{"compound": "CrCuAl₂", "space_group": "P4/mmm", "system": "titanium replacing chromium, sublattice concentration 1/8", "method": "DFT-r2SCAN", "D(E) averaged from about 0.4 eV below to about 0.4 eV above E_F [states/eV per atom]": 0.466, "spin polarization ratio near the Fermi energy [%]": 3.13, "net spin magnetic moment per cell [μ_B]": 17.85, "largest single-site spin moment (m_max) [μ_B]": 2.876}
{"compound": "Mg₄YPt₅", "space_group": "P4/mmm", "system": "neutral platinum on the magnesium site (10-fold site), 40-atom supercell", "method": "DFT-PBEsol", "D(E) averaged from about 0.4 eV below to about 0.4 eV above E_F [states/eV per atom]": 0.340}